Simulation summary

Task: estimate the DFT-r2SCAN result for the Ir-Fe-Al compound Ir2FeAl (space group P4/mmm).
Answer: μ_0M_s 0.96 T and spin polarization at the Fermi level -49 %